Computed values

According to r²SCAN+SOC, the (100) tetragonal HfNbSn surface [I4/mmm] (film 8.0 angstroms in thickness) has a work function of 4.35 eV.

At the WC level, a neutral Al-on-Au antisite in Y3Au2Al [P4/mmm] (24-atom cell) shows a density of states within about 0.4 eV of the Fermi level of 0.657 states/eV per atom.

According to r2SCAN, the (010) orthorhombic Zr₂ZnSi surface [Amm2] (film 9.5 angstroms in thickness) has a surface energy of 2.21 J/m².

At the PBEsol level, a neutral platinum-on-germanium antisite defect in trigonal Zr₆PtGe₂ [P31m] (27-atom supercell, elemental reference states) shows a defect formation energy of 0.70 eV.

At the r²SCAN-L level, a neutral platinum-on-arsenic antisite defect (site 2 of 2) in hexagonal CaPtAs [P-6m2] (36 atoms per supercell) (remark: doubtful) shows a density of states within about 0.4 eV of the Fermi level of 0.457 states/eV per atom.

At the PBEsol level, a neutral molybdenum-on-nickel antisite defect in cubic MoNi₃ [Pm-3n] (supercell of 32 atoms, under nickel-rich conditions) (remark: doubtful) shows a defect formation energy of 1.78 eV.

According to HSE06, the (0001) surface of MgNi3 [P63/mmc] (4.1 Å film) (remark: doubtful) has a net moment of 0.62 μB per atom.

At the HSEsol level, a neutral carbon-site vacancy (site 4 of 4) in monoclinic GeSi₃C₃Sn [C2] (32 atoms per supercell) shows a theoretical widest gap near the Fermi level of 0.436 eV and a theoretical gap between filled and empty levels of 0.436 eV.

At the BEEF-vdW level, W2MoN3 [C2] shows a density of states within about 0.4 eV of the Fermi level of 0.560 states/eV per atom.

At the PBEsol level, a copper-for-nickel substitution in rhombohedral NiSnO₃ [R3c] (1/8 substitution) shows a net spin moment of the cell of 0.926 μB and a largest spin moment on one atom of 1.388 μB.

At the rev-vdW-DF2 level, monoclinic ordered GaGeTe₀.₂₅S₀.₇₅ [Pm] shows a volume of 24.3 Å³ per atom.

According to HSE06, a bromine-for-sulfur substitution (next to 4 Mg) in trigonal Mg₃Cd₃S₂Se₄ [P3m1] (1/8 substitution) (remark: doubtful: it includes the strain energy of another functional's geometry) has a substitution energy of 1.67 eV.